Si–Si bond cleavage in the silicon cluster model SiF₃-SiH₃ by HF and H₃O⁺ in aqueous solution, explicit solvation by 3 extra waters, 1 molar etchant in preassociated form, associative channel; PBE0-D3(BJ)/SMD//B3LYP-D4 (remark: this method missed its lab check; the change with temperature is unreliable); log10 k (Eyring, per bond, k in s⁻¹, 80 °C, 1 M preassociated etchant): -9.7
SiH₃Cl adsorbed on the Si-terminated NiSi₂(111) surface precovered with 15.6 Si atoms/nm², simulation cell of 1.15 nm² in the surface plane; rev-vdW-DF2 (remark: this method missed its lab check on clean surfaces); adsorption energy ΔE_ads (exothermic negative): -0.26 eV; change in adsorption energy relative to the clean surface (positive = weaker binding): 0.03 eV
amorphous SiO₂ with 4.1 OH/nm², band of the O-H stretch of hydrogen-bonded OH bonded to Si (one mode per cell) at the reacting site before the step O-H* + O-Hf(OMe)3* → (O)2Hf(OMe)2* + MeOH (earlier: Hf(OMe)4 monomer binds at O-H and loses OMe as MeOH), lateral cell size 1.5 nm²; rev-vdW-DF2 (remark: such values missed their lab check in r2SCAN+rVV10; one small patch, and a learned potential made the glass); band position (harmonic approximation): 3121 cm^-1
amorphous In-Zn oxide (In:Zn = 2:1), O atom (bonded to 3 In and 1 Zn; 2.74 Å from the defect) at an O vacancy holding one H (charge -1; as H on metal; the missing O was bonded to 3 In; nearest metals In at 1.8 Å, In at 2.1 Å, In at 2.7 Å, In at 3.5 Å and In at 3.6 Å); r2SCAN meta-GGA (remark: not checked against measurements; a learned potential made the glass; it may ionize in a larger cell; metals trap two of the electrons, and in HSE06 such forms are almost never as stable as charge +1; without the cell's charged background, about 0.2 eV higher per unit of positive charge; with the core hole its sign may differ); initial-state O 1s core-level binding energy shift relative to the O average in the defect-free film: -0.20 eV; ΔEB(O 1s, initial state) with respect to the same site in the defect-free cell: 0.00 eV
a-GaZnO (Ga:Zn = 1:2), O atom (bonded to 4 Zn; 3.96 Å from the defect) at interstitial H (charge +1; as a hydroxyl; nearest metals Ga at 2.4 Å, Zn at 2.5 Å, Zn at 2.6 Å, Zn at 2.8 Å and Ga at 2.9 Å); HSE06 on r²SCAN geometries (remark: such values missed their lab check; a learned potential made the glass; includes a lasting rearrangement of the glass; the sign means little, as η is near 1); ¹⁷O quadrupole coupling C_Q (eQV_zz/h): -1.44 MHz
H-terminated 2×1 diamond(100) surface (one H per dimer atom) carrying 3.0 adsorbed HCl per nm², lateral cell area of 1.01 nm²; r²SCAN+rVV10 (remark: a rebuilt layer, which a real surface needn't reach; from a provisional projection); arithmetic mean of the H-Cl ICOHP over added H atoms bonded to 1 Cl: -7.60 eV; mean hydrogen–chlorine bond order (ICOBI) for added hydrogen bound to 1 Cl: 0.86
perovskite SrZrO₃ supercell of 8 formula units with 1 Zr replaced by Ga and 1 H added interstitially, lowest-energy configuration found, zero stress, space group P1; r²SCAN+rVV10 (remark: not checked against measurements); O-projected weight of the valence band edge: 0.95; Zr character of the CBM: 0.86; O character of the CBM: 0.07; Sr character of the CBM: 0.07
m-HfO₂, O-site As, threefold-coordinated O site, charge state +5, As relaxed off-site into an interstitial–vacancy-like configuration, free-carrier scattering neglected, directionally averaged; PBEsol (partly with r²SCAN force constants) + T-matrix and Boltzmann transport (remark: the same calculation in r2SCAN missed its lab check on dopants that give free carriers; the defect's scattering is probably a little low; the host's anharmonic force constants fit less well than usual); critical defect density nc for a 10% loss of lattice thermal conductivity (LTC) at 300 K: 1.4e+19 per cm³; critical defect density nc for a 50% loss of lattice thermal conductivity (LTC) at 300 K: 2.2e+20 per cm³
dissociation of adsorbed IrF₆ into adsorbed IrF₅ and F on B-precovered Ir(211) (3.7 B atoms per nm²), simulation cell of 1.09 nm² in the surface plane; optB88-vdW//rev-vdW-DF2 (remark: the same calculation in rev-vdW-DF2 missed its lab check on clean surfaces' barriers; further bonds break past the saddle); activation energy (Ea) relative to the adsorbed reactant state: 0.08 eV; transition-state energy referenced to the vapor-phase reactant: -4.36 eV
initially clean NiSi(010) (Pnma setting, b the shortest axis) after adsorption of 14.2 O/nm², removal of one surface atom as NiO(g), lateral cell area of 1.13 nm²; RPBE//r²SCAN+rVV10 (remark: not checked against measurements; a rebuilt layer, which a real surface needn't reach; an upper bound; the starting surface has a lower form); lowest-energy removal cost among the sites examined, any ligands taken off the surface: 6.54 eV
Bi_4/θ-TaN(0001) with 1 ML NH occupying the next N sites, unreacted adsorbed state; RPBE (remark: the same calculation in r2SCAN+rVV10 missed its lab check; an idealized termination); energy of the heaped or upright form relative to the flat-lying form: -1.59 eV
substitutional Ga on an Al site near the amorphous Al₂O₃/amorphous InGaZn₄O₇ interface, 1.0 Å into the amorphous Al2O3 from interface 2, at a site bonded to 5 O, Fermi level at the VBM of amorphous InGaZn4O7, against α-Ga and fcc Al; r2SCAN meta-GGA (remark: one site in one model; not checked against measurements); defect formation energy in charge state 0: 2.97 eV
trimethylgallium adsorbed on an adsorbate-free Au(111) surface, non-dissociative adsorption, θ = 0.86 nm⁻²; r²SCAN+rVV10 (remark: the real surface's reconstruction is left out; at best metastable, as a reacted form is lower in r2SCAN+rVV10); sum of the net atomic Bader charges over the adsorbate: 0.01 e; work function change upon adsorption: -0.23 eV
bare (110)-oriented Mo, band of the C-H stretch of CH bonded to two C and Mo (one mode per cell) at the reacting site before the step C5H5* + H* → CpH (earlier: CpH dissociates at a bond to H), lateral cell size 1.1 nm²; r²SCAN+rVV10; average length of the bonds undergoing the stretching vibration: 1.082 Å; axial component of the bond's Cartesian interatomic force constant: 33.5 eV/Å²
α-phase Al₂O₃(0001), bare before modification, O replaced by 2 F, 7.3 per nm², recoil ejection of AlF from the surface, kick along the outward surface normal applied to AlF as a unit, bridging ligands included, 2 Al-O, 3 Al-F and 1 F-Al surface bonds, Al 1.30 Å beneath the topmost atom, 1.37 nm² supercell, T = 0 K; r²SCAN+rVV10 on r²SCAN geometries (remark: not checked against measurements); rigid separation energy of neutral AlF from the surface (no atoms relaxed): 13.99 eV
amorphous Ga2O3, Ga atom (bonded to 4 O; 4.00 Å from the defect) at interstitial H (charge +1; as a hydroxyl; nearest metals Ga at 2.3 Å, Ga at 2.3 Å, Ga at 2.5 Å, Ga at 2.5 Å and Ga at 3.1 Å); r2SCAN meta-GGA (remark: not checked against measurements; a learned potential made the glass; without the cell's charged background, about 0.2 eV higher per unit of positive charge; with the core hole its sign may differ); initial-state Ga 1s core-level binding energy shift relative to the Ga average in the defect-free film: 0.03 eV; ΔEB(Ga 1s, initial state) with respect to the same site in the defect-free cell: 0.05 eV